Computed values

r2SCAN+U gives Ni2Fe3F10 [C2/m] a calculated density of 4.54 g/cm3. r2SCAN+rVV10 gives RhSCl [P21/m] a calculated density of 4.88 g/cm3 and a cohesive energy (E_coh) of 4.18 eV atom⁻¹.